{"formula": "Fe2CaBa3O9", "sg": "P63/mmc", "xc": "r²SCAN+U shifted to the HSE06 gap", "refractive index extrapolated to infinite wavelength": 2.33, "electronic part of the relative permittivity (ε_el)": 5.43, "refractive index n (λ = 589 nm)": 2.52, "long-wavelength Δn": 0.096, "birefringence at a wavelength of 589 nm": 0.141, "Abbe coefficient": 7.5}